First-principles data

The (110) surface of UTa3 (Fm-3m) was studied in r2SCAN+rVV10, where its E_vac − E_F equals 4.17 eV.